Calculated properties

2×1-reconstructed clean Si(001), reaction AsH2C(CH3)3(g) → AsHC(CH3)3* + H* (dissociative adsorption; AsHC(CH3)3 goes to the Si atom and H to the Ge atom) at neighbouring atoms of two dimers in one row (bare Si and bare Ge), surface supercell of 2.36 nm² / HSE06-D3(BJ)//r2SCAN+rVV10 (remark: r2SCAN+rVV10 missed its lab check on barriers; a state with two lone dangling bonds may have a lower, spin-polarized form) / activation energy from the adsorbed state: 0.57 eV / E_TS relative to separated reactants: -1.14 eV / E_a,rev: 0.98 eV
a-SiO2 with 4.1 OH/nm², etch step (*O)3Si(OH) + H2O(g) + H2O(g) → (*O)2Si(OH)2 + *OH + H2O(g) (H2O breaking the Si-O back bond, with a second H2O as the proton's relay), four-coordinate silicon site, initial bond distances to oxygen 1.59, 1.61, 1.64 and 1.65 Å, 1.45 nm² cell / RPBE//r2SCAN+rVV10 (remark: r2SCAN+rVV10 missed its lab check on barriers; a higher saddle may lie on the way; one patch of a glass that a learned potential made; one site of one small amorphous model; the surface is metastable, as it has a lower form) / activation energy from the adsorbed state: 1.77 eV / transition state energy with respect to the separated reactants: 0.98 eV / reverse barrier height referenced to the adsorbed products: 2.07 eV
biaxially strained H-covered Si(001)-(2×1), ε = +1.5%, reaction H* + H* → H2(g) (recombinative desorption) at neighbouring atoms of two dimers in one row (Si-H and Si-H), surface supercell of 2.44 nm² / HSE06-D3(BJ)//r2SCAN+rVV10 (remark: r2SCAN+rVV10 missed its lab check on barriers) / energy barrier: 2.32 eV / E_b,rev referenced to the adsorbed products: 0.09 eV / energetic span δE, max(E_j − E_i) with state j after state i, desorption included: 2.32 eV
β-Si3N4(0001) with 6.0 surface OH and 6.0 surface NH species per square nanometre, reaction O-H* + HfCl4 → O-HfCl3* + HCl (first ligand exchange), surface supercell of 1.50 nm² / r2SCAN+rVV10 (remark: this method missed its lab check on barriers; a lower path may exist) / activation energy from the adsorbed state: 1.13 eV / E_TS relative to separated reactants: 0.10 eV / reverse activation energy from an intermediate: 0.61 eV / energetic span δE, max(E_j − E_i) with state j after state i, desorption included: 1.30 eV
otherwise H-terminated 4H-SiC(000-1), reaction SiH3* → SiH2* + H* (decomposition of an adsorbed fragment; the group's H moves to a surface C atom that is two bonds from its site) at two neighbouring top atoms (C-SiH3 and bare C), surface supercell of 0.98 nm² / r2SCAN+rVV10 (remark: this method missed its lab check on barriers) / energy barrier: 0.70 eV / E_a,rev: 1.17 eV
hydroxylated rutile SnO2(110) with 4.7 terminal OH and 4.7 bridging OH per nm², reaction O-H* + InEt3 → O-InEt2* + C2H6 (first ligand exchange), surface supercell of 1.29 nm² / RPBE//r2SCAN+rVV10 (remark: r2SCAN+rVV10 missed its lab check on barriers; a lower path may exist; other bonds change too; sensitive to the slab's thickness) / activation energy from the adsorbed state: 0.21 eV / E_TS relative to separated reactants: 0.92 eV / E_b,rev referenced to the adsorbed products: 1.80 eV / energetic span δE, max(E_j − E_i) with state j after state i, desorption included: 0.92 eV
pristine Cu(111), reaction BuNH2 → C4H10N* + H* (by N-H scission; BuNH2 = butylamine), supercell area of 0.88 nm² / rev-vdW-DF2//r2SCAN+rVV10 (remark: r2SCAN+rVV10 missed its lab check on barriers) / activation barrier from the adsorbed state: 1.62 eV / E_TS relative to the separated reactants: 0.63 eV
a-HfO2 (6.7 OH/nm²), reaction O-H* + MoO2Cl2 → O-MoO2Cl* + HCl, supercell area of 1.19 nm² / r2SCAN+rVV10 (remark: this method missed its lab check on barriers; a lower path may exist; one patch of a glass that a learned potential made) / activation barrier from the adsorbed state: 0.81 eV / E_TS relative to the separated reactants: -1.11 eV
Al2O3 in non-crystalline form, reaction Al-O + NH3 → Al-NH2 + H-O of one molecule with one Al-O bond, attack on the Al of an AlO5 unit at one 1.83 Å bond chosen for a low saddle point, leaving O shared by 3 Al at 118° and 148° to that bond / rev-vdW-DF2 on r2SCAN+rVV10 geometries (remark: barely checked against measurements; a learned potential made the glass; other bonds change too; probably about 0.2 eV too low, to judge by coupled cluster on molecules; the search is unsure in glasses with a metal) / barrier to reaction from the molecule's energetically most favourable state beside the bond: 0.75 eV
H-covered Ge(110), reaction AsH3(g) + H* → AsH2* + H2(g) (exchange with a surface group; the two bonds swap partners) at a surface Ge atom, surface supercell of 1.36 nm² / ωB97M-V//r2SCAN+rVV10 with a CCSD(T) cluster correction (remark: not checked against measurements) / activation energy from the adsorbed state: 2.26 eV / E_TS relative to separated reactants: 2.07 eV / E_b,rev referenced to the adsorbed products: 2.61 eV / energetic span δE, max(E_j − E_i) with state j after state i, desorption included: 2.26 eV